Sr2Sc2Si2O (I4/mmm) by r2SCAN meta-GGA -> density 3.555 g/cm^3, mean distance to the closest neighbouring atom 2.563 Å, a 4.397 Å, unit-cell edge length c 16.30 Å, Sr-site bond distance averaged over the first neighbor shell 2.772 Å
Mg2CdSnS4 (R3m), on the lattice of Mg2CdZnS4 by DFT (PBEsol) (remark: without LO-TO splitting) -> ω_max(Γ) 382 1/cm
SrMgCdH6 (P312) by DFT (PBEsol) -> bulk modulus B 38 GPa
CsRbIn2Cl6 (Cm) by PET-OMAD-S+D3(BJ) (machine-learned potential) -> lowest q = 0 optical phonon frequency ν_opt (minus sign if imaginary) 37.08 1/cm